r2SCAN meta-GGA gives Va_V^× (site 2 of 3) in V3Cr3Mn2 in Pmmm (32-atom cell, from the pure elements) a defect formation energy of 4.33 eV.